Task: estimate the PET-OMat-S (machine-learned potential) result for Nb4TaC2N3 in P-6m2.
Answer: formation enthalpy -0.8 eV/atom